Crystal, System, Method, Remark, (+/0) thermodynamic transition level below the conduction band edge [eV], (0/−) thermodynamic transition level below the conduction band edge [eV], (+/0) thermodynamic transition level above the valence band edge [eV], (0/−) thermodynamic transition level above the valence band edge [eV]
one N atom replacing one O atom in a-InGaZnO4 cooled at a rate of 270 K ps⁻¹, "O site with bonds of 1.90 Å to Ga, 1.98 and 2.05 Å to Zn and 2.19 Å to In before substitution", DD-PBE0, "a learned potential made the glass; not checked against measurements, and a related check on crystals missed; a single hole may be bound too weakly; one site in one model", 1.22, 1.24, 2.39, 2.37